DFT results

crystal	space group	system	functional	remark	surface energy γ [J/m^2]	observed
TaNO	C2/m, No. 12	(110) face, 7.4 Å thick layer	GGA-PBEsol	-	0.89	-
beta-Sn	I41/amd	(100) surface, 14.8 Å film	GGA-PBE	-	0.40	Sn (I41/amd): mean surface energy = 0.673 J/m² (at melting point, in vacuum, zero creep)
GaAl3P3As	R3m, No. 160	(11-20) face, 9.7 Å thick layer	PET-MAD-S 1.6+D3(BJ) (machine-learned potential)	-	1.08	-
KAsF6	R-3, No. 148	(11-20) face, 11.1 Å thick layer	PET-MAD-S 1.6+D3(BJ) (machine-learned potential)	-	0.21	-
TiMoN2	P-6m2, No. 187	(11-20) face, 5.7 Å thick layer	PET-OMAD-S (machine-learned potential)	-	2.30	-
TiMoGe2Si2	F222, No. 22	(110) face, 6.3 Å thick layer	LDA	doubtful: it includes the strain energy of another functional's geometry	2.20	-
MgAl4	R-3m, No. 166	(10-11) face, 7.6 Å thick layer	MEAM (force field)	-	0.81	-
NaYAgIn	P4mm	(110) surface, 5.1 Å film	PET-OMat-S (machine-learned potential)	-	0.54	-
Ta2O5	Cmmm, No. 65	(110) face, 3.7 Å thick layer	GGA-PBE	doubtful: it includes the strain energy of another functional's geometry	0.55	-
LiAlO2	P41212, No. 92	(001) face, 7.8 Å thick layer	GGA-PBEsol	-	1.71	-
tetragonal SiS2	I-42d, No. 122	(110) face, 9.7 Å thick layer	GGA-PBEsol	-	0.70	-
CdH2	Fm-3m, No. 225	(111) face, 17.5 Å thick layer	GGA-PBEsol	doubtful: it includes the strain energy of another functional's geometry	-0.66	-